Relaxed structures from a DFT study of the gas-phase ligand exchange MoBr4 + SiH3N(CH3)2 → Mo(N(CH3)2)Br3 + SiH3Br

They can include metastable forms and fragments. Learned potentials proposed many of the starting structures.

The reactants' complex (4 Br, 2 C, 9 H, 1 Mo, 1 N and 1 Si atoms, triplet), relaxed in ωB97X-D3(BJ):
18
pbc="F F F"
Mo -1.393 1.454 -0.272
Br -2.652 0.542 1.545
Br -3.042 3.171 -0.734
Br 0.323 3.033 0.234
Br -1.523 0.533 -2.48
C -0.477 -1.588 0.104
H -1.145 -1.69 0.968
H -1.058 -1.716 -0.817
H 0.293 -2.379 0.158
N 0.159 -0.242 0.122
C 0.818 -0.067 1.445
H 1.461 -0.933 1.669
H 1.432 0.841 1.446
H 0.051 0.024 2.226
Si 1.42 -0.223 -1.172
H 1.038 -1.182 -2.226
H 2.66 -0.711 -0.512
H 1.635 1.133 -1.703
